Calculated properties

Compound & Symmetry & System & Theory & Remark & Total magnetic moment per cell [Bohr magnetons] & Largest local magnetic moment (spin contribution) [Bohr magnetons] \\
\hline
bismuth oxyselenide (Bi2O2Se) & I4/mmm, #139 & neutral bismuth vacancy (VBi), periodic cell with 25 atoms & PBE & doubtful: the moment doesn't fit the electron count, so bands are partly filled on this k-mesh & 1.438 & 0.205 \\
PbSn4SeTe4 & Fmm2 & Bi substituting for Te (site 2 of 4), 1 in 12 & PBE & doubtful & 0.340 & 0.072 \\